First-principles data

We ran DD-r2SCAN on a phosphorus-on-silicon substitution paired with an interstitial hydrogen atom in alpha-quartz silica (spin-polarized, total moment 0 μB at charge state 0 and 1 μB at charge state -1) (remark: one charge is never the lowest (negative U); such values missed their lab check) and found that its vertical photoionisation energy for electron release from charge state -1 is 3.91 eV and its E_em for hole capture at q = -1 (vertical, if radiative) is 6.67 eV. When a palladium-on-magnesium substitution in periclase (magnesium oxide) (spin-polarized, total moment 1 μB at charge state -1 and 0 μB at charge state -2) is calculated with r2SCAN meta-GGA (remark: such energies were too low in their lab check), the vertical photoionisation energy for electron release from charge state -2 is 2.11 eV and the E_em for hole capture at q = -2 (vertical, if radiative) is 3.58 eV. We ran DD-r2SCAN on a zinc-on-titanium substitution in anatase titanium dioxide (spin-polarized, total moment 1 μB at charge state -1 and 0 μB at charge state -2) (remark: one charge is never the lowest (negative U); the host also self-traps holes; such values missed their lab check) and found that its vertical photoionization energy for hole emission from charge state -1 is 2.79 eV.